rMS-RPBEl predicts that Zn4Cu4Ca [I4/m] (remark: doubtful: it includes the strain energy of another functional's geometry) has an energy of formation of -0.09 eV per atom.
GGA-PBEsol gives Ir4Ta2ScYP4 [Pm] an energy of formation of -0.76 eV per atom.
GGA-PBEsol predicts that AuAgCu4Y6 [I4/mmm] has an energy of formation of -0.35 eV per atom.
GGA-PBEsol gives Ga9Al3Mn4 [P2/m] an energy of formation of -0.18 eV per atom.